## a-Bi-Pb-O (cation ratio Bi:Pb = 50:50)
r²SCAN+rVV10 results
remark: a learned potential made the glass; the cells have voids
isochoric specific heat capacity from harmonic phonons at 100 K: 0.128 J/g·K
isochoric specific heat capacity from harmonic phonons at 150 K: 0.162 J/g·K
isochoric specific heat capacity from harmonic phonons at 200 K: 0.186 J/g·K
isochoric specific heat capacity from harmonic phonons at 250 K: 0.202 J/g·K
isochoric specific heat capacity from harmonic phonons at 300 K: 0.213 J/g·K
isochoric specific heat capacity from harmonic phonons at 400 K: 0.226 J/g·K